{"formula": "polar orthorhombic (Pca21) ZrO2 with Ga on 3.12% of the cation sites and V on 3.12% of the cation sites", "case": "stress-free, one quasi-random Zr30GaVO64 cell", "xc": "r2SCAN+rVV10", "crystallographic density [g cm⁻³]": 5.949, "effective polar phonon frequency ω_eff [1/cm]": 286}
{"formula": "(La,Y):Hf0.5Zr0.5O2, tetragonal P42/nmc, 6.25% La plus 6.25% Y cation-site substitution with compensating vacancies on 3.12% of O sites", "case": "zero pressure, one Hf14Zr14La2Y2O62 SQS", "xc": "r2SCAN+rVV10", "crystallographic density [g cm⁻³]": 7.973, "effective polar phonon frequency ω_eff [1/cm]": 220}